{"compound": "monoclinic hafnium oxide", "space_group": "P21/c, #14", "system": "B_i center, charge 0, spin 1/2, about C1 symmetry, nucleus: Hf with 7 O at 2.10 to 2.21 Å and 1 B at 2.36 Å, 2.36 Å from the atom with the most spin", "method": "r2SCAN on HSE06 geometries", "remark": "hardly checked against measurements for such a metal; this charge is never the stable one; the orbital term is left out, and may be large; the isotropic part lacks core polarization", "Hf-177 isotropic HFCC [MHz]": -24.9, "¹⁷⁷Hf dipolar HFC A_dip (A∥ = A_iso + 2A_dip) [MHz]": 8.13}